Q: What does DFT (PBEsol) give for the band of the O-H stretch of hydrogen-bonded OH bonded to Si (one mode per cell) at the reacting site after the step Hf-O-H* + ZrCl4 → Hf-O-ZrCl3* + HCl (earlier: HfCl4 binds at O-H and loses Cl as HCl, then H2O replaces the grafted group's Cl with OH, releasing HCl (three times)) on α-cristobalite SiO2(101) with a single-silanol density of 4.9 nm⁻² (simulation cell of 1.6 nm²) (remark: the product may have lower forms)?
A: The average bond length for the stretching mode is 0.992 Å.